Computed values

Zr6AlGaP (P-6) was studied in optB88-vdW (remark: doubtful: it includes the strain energy of another functional's geometry), where its Zr6Al2P–Zr6Ga2P mixing energy (P-62m endmembers as reference) equals -0.258 meV/atom.